Computed values

Formula & Symmetry & Case & Method & Remark & Hole mass (harmonic mean over directions) [m_e] \\
\hline
ordered In$_{0.75}$Al$_{0.25}$N & C2/m & - & r2SCAN & - & 0.844 \\
Ba$_{2}$ZrPbO$_{6}$ & P4/mmm & (110)-plane biaxial strain: +0.5% & PBE & doubtful & 1.203 \\